First-principles data

F/NH-terminated a-Si<sub>3</sub>N<sub>4</sub> (4.3 F/nm², 4.3 NH/nm²), etch step (*N)2SiF2 + HF(g) + HF(g) → (*N)SiF3 + *NH + HF(g) (HF breaking the Si-N back bond, with a second HF as the proton's relay; once the site has reacted with 1 HF), central Si with r(Si–F) = 1.58, 1.58 Å and r(Si–N) = 1.72, 1.74 Å before reaction, scissile bond 1.72 Å, A<sub>cell</sub> = 1.16 nm² by r²SCAN+rVV10 (remark: one patch of a glass that a learned potential made; one site of one small amorphous model; the saddle covers only part of the step; the surface is metastable, as it has a lower form) => TS imag. freq. (lower limit) 297 cm-1
P63mc phase of ZnO incorporating 2.6×10²¹ I atoms per cm³ in place of 6.25% of its O atoms, host at its undoped r2SCAN lattice constants, with an ordered array of neutral impurities by r2SCAN (remark: the same calculation in HSE06 missed its lab check) => relative SOC correction to m<sub>opt</sub> for the undoped host with rigid bands at the same electron concentration n 0.0 %
theta-Al<sub>2</sub>O<sub>3</sub>, nitrogen substituting for oxygen (NO), charge 0, spin 1/2, on the O site with 3 Al at a mean 1.79 Å, about Cs symmetry, nucleus: O with 4 Al at 1.79 to 2.00 Å, 2.86 Å from the atom with the most spin, mean of 2 alike by PBEsol on HSE06 geometries => isotropic ¹⁷O HFCC -0.23 MHz, anisotropic ¹⁷O hyperfine coupling constant b (A∥ = a + 2b) -1.39 MHz, C<sub>Q</sub>(¹⁷O) -0.86 MHz, local spin population from Voronoi analysis 0.006 electrons
gas-phase reaction CHF3 → CF3 + H by r²SCAN-D4//PBE0-D3(BJ) (remark: not checked against measurements) => ΔH<sub>rxn</sub> at 298 K 419.9 kJ mol⁻¹
the reaction CH2NH* → CHNH* + H* on Al/Sc-terminated Al3Sc(111) by optB88-vdW//rev-vdW-DF2 (remark: not checked against measurements) => reaction energy with each species adsorbed separately 0.12 eV
the gas-phase dissociative electron attachment e⁻ + Sn(vinyl)2 → Sn(vinyl)⁻ + C2H3 by ωB97M-V//ωB97X-D3(BJ) (remark: not checked against measurements) => reaction threshold energy from thermochemistry at 0 K 1.81 eV
alpha-quartz SiO2 in P3221, F on O's site next to Ge on Si's site, charge 0, spin 1/2, about C1 symmetry by HSE06 => sum of F atomic spin populations 0.00 electrons, sum of Ge atomic spin populations 0.54 electrons, sum of O atomic spin populations 0.45 electrons, sum of Si atomic spin populations 0.01 electrons
adlayer of dmbd on Ru(10-11), 0.93 nm² cell, dmbd: 2,3-dimethylbutadiene by RPBE//rev-vdW-DF2 (remark: not checked against measurements; a forced packing, past saturation) => ΔE<sub>ads</sub> per adsorbate (mean, 4.3 nm^-2, negative = exothermic) 1.22 eV
Ge in Fd-3m, cubic, shear plane (111), shear direction [1-10], remaining stresses zero by r2SCAN => E<sub>strain</sub> at shear strain γ = 1.4% 0.6 meV/atom, E<sub>strain</sub> at shear strain γ = 3.5% 4.0 meV/atom, E<sub>strain</sub> at shear strain γ = 7% 16.2 meV/atom, E<sub>strain</sub> at shear strain γ = 10.5% 35.7 meV/atom, E<sub>strain</sub> at shear strain γ = 14% 61.8 meV/atom, E<sub>strain</sub> at shear strain γ = 17.5% 92.8 meV/atom
the product complex of the gas-phase ligand exchange Cu(iPr-amd) + Zn(C2H5)2 → Cu(C2H5) + Zn(iPr-amd)(C2H5), singlet; iPr-amd: N,N'-diisopropylacetamidinate by r²SCAN-D4//ωB97X-D3(BJ) (remark: not checked against measurements) => 298 K enthalpy referenced to the isolated reactants -215.0 kJ mol⁻¹
InGaZnO<sub>4</sub> with an amorphous structure, In atom (bonded to 5 O; 2.73 Å from the defect) at interstitial H (charge -1; as H on metal; nearest metals Zn at 1.6 Å, Zn at 1.8 Å, In at 2.7 Å, In at 2.7 Å and Zn at 3.2 Å) by r2SCAN (remark: such values missed their lab check, which had only other elements; a learned potential made the glass; usually not the lowest form at this charge; includes a lasting rearrangement of the glass) => ¹¹⁵In quadrupole coupling C_Q (eQV_zz/h) 263 MHz, quadrupolar asymmetry 0.73
reactant complex of the gas-phase insertion Ru(CH3)Cp(CO)2 + SiH2 → Ru(SiH2CH3)Cp(CO)2, calculated as a singlet by ωB97X-D3(BJ) => S − S(separated reactants) at 298 K and 1 bar -158.7 J/(mol K), sum of Hirshfeld atomic charges Σq over the fragment from reactant 1 0.32 e
monoclinic HfO<sub>2</sub> in P2<sub>1</sub>/c, monoclinic, tantalum interstitial defect (Ta<sub>i</sub>), total spin moment of 1 μB in the +4 charge state and 0 μB in the +3 charge state by r2SCAN (remark: the spin is unsure; the host also self-traps holes; such energies were too low in their lab check) => vertical emission energy for radiative hole capture at charge state +3 1.60 eV, vertical optical transition energy for hole ionization at q = +4 3.07 eV
pristine NiSi(010) in the Pnma setting with b as the smallest lattice parameter, O atom (in OH; bonded to H, and to Si of the surface; accepting an H bond from O) of reacted H2O2 (split into 2 × OH (on Si)), coverage = 0.89/nm2 by r²SCAN ΔSCF on r²SCAN+rVV10 geometries (remark: its lab check passed, but had no case like this; the thin slab distorts; the surface is metastable, as it has a lower form; other products may be lower) => O 1s binding energy (referenced to the Fermi level, calibrated to one measured line) 532.04 eV
bare Cu(111), isopropoxodimethylaluminium adsorbed on a full inhibitor layer of acetylacetone (enol) (bound by Hacac → C5H7O2* + ½ H2; 2.7 per nm²), 1.48 nm² cell by transition-state theory on r²SCAN+rVV10 (remark: not checked against measurements; the inhibitors move aside, over an unknown barrier; with estimated vibrations) => molecular desorption activation energy from the local Arrhenius slope at 250 °C 1.34 eV, log10 of the attempt frequency for molecular desorption in s⁻¹ at 250 °C 18.6, base-10 logarithm of the rate constant for desorption of the intact molecule in s⁻¹ at 150 °C 2.5, base-10 logarithm of the rate constant for desorption of the intact molecule in s⁻¹ at 250 °C 5.6, base-10 logarithm of the rate constant for desorption of the intact molecule in s⁻¹ at 350 °C 7.7
CH<sub>3</sub>C(O)O(a) → CH<sub>2</sub>C(O)O(a) + H(a) on the Mo(111) facet by rev-vdW-DF2 => d<sub>TS</sub>(C-H), breaking bond 1.45 Å, absolute value of the transition-state imaginary frequency, frozen slab 1087 cm-1, net QTAIM charge on the adsorbate in the transition state -1.07 e, ZPE(TS) − ZPE(reactant state) -0.17 eV
clean W(110), full inhibitor layer of ethanol (bound by EtOH → C2H5O* + ½ H2), 1.48 nm² supercell, coverage of 6.7 molecules/nm² by rev-vdW-DF2//r²SCAN+rVV10 (remark: r2SCAN+rVV10 missed its lab check on layers' densities and losses) => average energy change of the reaction per molecule -1.31 eV, ΔE<sub>rxn</sub> for re-adsorbing the most weakly bound molecule -0.90 eV
tetragonal (P42/nmc) Hf<sub>0.5</sub>Zr<sub>0.5</sub>O<sub>2</sub> doped with 6.25 at.% Sn (cation basis), fully relaxed Hf<sub>15</sub>Zr<sub>15</sub>Sn<sub>2</sub>O<sub>64</sub> supercell, one special quasi-random structure by PBEsol (remark: not checked against measurements) => mean electronic dielectric constant 5.36
reaction Co(Me-amd)2(g) + Si2H6(g) → CoSi2(s) + HMe-amd(g) + CH3NCNCH3(g) + 1/2 C2H4(g) + 3 H2(g), HMe-amd: N,N'-dimethylacetamidine, Me-amd: N,N'-dimethylacetamidinate by rev-vdW-DF2 (remark: this method missed its lab check, putting depositions too far uphill) => ZPE-uncorrected reaction energy (electronic energies only) -1.50 eV, thermodynamic driving force as ΔG of reaction at 200 °C, each gas at 1 bar -3.58 eV, thermodynamic driving force as ΔG of reaction at 300 °C, each gas at 1 bar -3.98 eV, thermodynamic driving force as ΔG of reaction at 400 °C, each gas at 1 bar -4.37 eV
a bilayer of α-In2Se3 (fourfold side down) on α-In2Se3 (fourfold side up) in AcBbA BaAcB stacking, sites lettered from the bottom, anions in capitals by HSE06 on r²SCAN+rVV10 geometries (remark: not checked against measurements) => calculated band gap E<sub>g</sub> 1.29 eV
bare Mo(110) against amorphous Si<sub>3</sub>N<sub>4</sub> having 4.3 NH<sub>2</sub> and 4.3 NH sites per nm², initial uptake of Mo(CO)6 after the inhibitor benzenethiol (100 Pa; a layer with a one-molecule gap in each cell wherever it stays), precursor partial pressure 10 Pa by transition-state theory on r²SCAN+rVV10 (no better than guessing on published processes) (remark: this method missed its lab check on sticking probabilities; first steps on ideal surfaces, not a film's selectivity; one patch of a glass that a learned potential made; the slab has a lower form; this approach missed its lab check on selectivity; uptake on Mo(110) may be too high) => log10[uptake rate on Mo(110) / uptake rate on Si<sub>3</sub>N<sub>4</sub>] at 150 °C 11.8, log10[uptake rate on Mo(110) / uptake rate on Si<sub>3</sub>N<sub>4</sub>] at 250 °C 10.3, log10[uptake rate on Mo(110) / uptake rate on Si<sub>3</sub>N<sub>4</sub>] at 350 °C 9.3
dissociative electron attachment to gas-phase SiH<sub>2</sub>(C<sub>2</sub>H<sub>4</sub>) yielding H⁻ and SiH(C<sub>2</sub>H<sub>4</sub>) by CCSD(T)//ωB97X-D3(BJ) (remark: not checked against measurements) => reaction threshold energy from thermochemistry at 0 K 3.18 eV
interstitial H in amorphous In-Ga-Zn oxide (In:Ga:Zn = 5:1:6), 162-atom sample no. 6, Fermi level at the conduction band minimum, against ½H2 by r2SCAN (remark: a learned potential made the glass; not checked against measurements) => E<sub>f</sub> at the most stable site (q = +1) -1.13 eV, minimum E<sub>form</sub> over sites (q = -1, non-hydride structures omitted at q = -1) 1.00 eV
HF-induced splitting of Si(OH)<sub>2</sub>F-OSiH<sub>3</sub> (SiO<sub>2</sub> model cluster) at its Si–O bond under aqueous conditions, associative attack at 1 molar etchant, with 3 more water molecules included explicitly by PBE0-D3(BJ)/SMD//B3LYP-D4 (remark: this method missed its lab check) => effective activation Gibbs energy at 25 °C (maximum rise above the lowest preceding minimum, reactants included) 45.0 kJ mol⁻¹, lg(k/s⁻¹) per bond from Eyring theory at 25 °C and c(etchant) = 1 mol/L 4.9
reaction (CF<sub>3</sub>)<sub>2</sub>CO(g) + e⁻ → CF<sub>3</sub>CO(g) + CF<sub>3</sub>⁻(g), parent molecule: hexafluoroacetone by PBE0-D3(BJ)//ωB97X-D3(BJ) (remark: not checked against measurements) => reaction threshold energy from thermochemistry at 0 K 1.84 eV
gaseous Rh(N2), name: (dinitrogen)rhodium by ωB97M-V//ωB97X-D3(BJ) => energy change of the cation on relaxation from the neutral geometry -0.16 eV
vacuum-separated Hf<sub>0.5</sub>Zr<sub>0.5</sub>O<sub>2</sub> (001) slab containing 6 cation planes and constructed from the antipolar orthorhombic structure (space group Pbca), indexing cell: 10.0 × 5.2 × 5.1 Å, cation order: alternating Hf/Zr planes, H<sub>2</sub>O coverage: 2 per 53 Å² cell on each face by r²SCAN on r²SCAN+rVV10 geometries (remark: not checked against measurements; sensitive to the arrangement of H) => magnitude of the vacuum-level step across the film 0.00 eV
parallel-plate capacitor of wurtzite-type AlN(0001) with both Cu(111) plates grounded, thickness = 8 cation planes, misfit strain applied to the fcc Cu electrodes, abrupt interfaces and a single domain assumed by LDA on r²SCAN+rVV10 geometries (remark: not checked against measurements) => internal electric field along the film normal (positive along the polarization) -2.4 MV/cm
aqueous conversion of [TiO(C2H4NO2)(OH)3(H2O)]²⁻ (distorted octahedral, singlet, ligand bound by 1 amine N) to [TiO(C2H4NO2)(OH)3]²⁻ (octahedral, singlet, ligand bound by 1 amine N and 1 carboxyl O), balanced by liquid water; ligand, in any protonation state: glycinate by r²SCAN-D4/SMD//B3LYP-D4 with no outer waters (remark: not checked against measurements) => standard Gibbs energy change at 25 °C -15.5 kJ mol⁻¹
the aqueous conversion of [Ni(OH)2(H2O)4]⁺ (octahedral, doublet) to [NiO(H2O)5]⁺ (octahedral, quartet), balanced by liquid water by PBE0-D3(BJ)/SMD//B3LYP-D4 with no outer waters (remark: not checked against measurements) => standard Gibbs energy change at 25 °C -1.8 kJ mol⁻¹
a-InGaZnO (In:Ga:Zn = 1:1:4), Ga atom (bonded to 5 O at 1.87 to 2.04 Å), sample 3, generated by quenching, no defect introduced by r²SCAN with semicore states (remark: such values missed their lab check; a learned potential made the glass) => ⁷¹Ga quadrupole coupling constant (C_Q) -14.1 MHz
gas-phase dissociative electron attachment e⁻ + SiMe3(O2CH) → SiMe3⁻ + O2CH by PBE0-D3(BJ)//ωB97X-D3(BJ) (remark: not checked against measurements) => reaction threshold energy from thermochemistry at 0 K 4.38 eV